{"compound": "Ga3Pt4Y2Si", "space_group": "C222", "system": "In-on-Ga substitution (In_{Ga}) (4-fold site), sublattice concentration 1/9", "method": "PET-OMAD-S (machine-learned potential)", "ΔE_sub [eV]": 1.01}
{"compound": "AlB2-type YB2", "system": "K-on-Y substitution (K_{Y}), sublattice concentration 1/8", "method": "DFT-r2SCAN", "ΔE_sub [eV]": 5.30}
{"compound": "layered NbLiO2", "system": "Al-on-Nb substitution (Al_{Nb}), sublattice concentration 1/8", "method": "DFT-PBEsol", "ΔE_sub [eV]": 2.20}
{"compound": "TaSi2", "space_group": "P3212", "system": "Cu substituting for Si, 1 in 18", "method": "DFT-r2SCAN", "ΔE_sub [eV]": 0.83}
{"compound": "AlCr8Ta2Hf", "space_group": "P3m1", "system": "Nb-on-Ta substitution (Nb_{Ta}) (next to 12 Cr, 3 Hf and 1 Ta), sublattice concentration 1/6", "method": "DFT-HSE06", "ΔE_sub [eV]": 0.27}
{"compound": "NbTa4Hf3C8", "space_group": "P2/m", "system": "Bi-on-Ta substitution (Bi_{Ta}) (site 1 of 3), sublattice concentration 1/8", "method": "PET-OMAD-S (machine-learned potential)", "ΔE_sub [eV]": 7.72}
{"compound": "Ti2ZrH4", "space_group": "Fd-3m", "system": "Sn-on-Ti substitution (Sn_{Ti}), sublattice concentration 1/16", "method": "DFT-HSE06", "remark": "doubtful: it includes the strain energy of another functional's geometry", "ΔE_sub [eV]": -0.50}
{"compound": "Ge7S2Te5", "space_group": "Cm", "system": "Bi substituting for Te (site 3 of 5), 1 in 15", "method": "DFT-HSE06", "ΔE_sub [eV]": 1.09}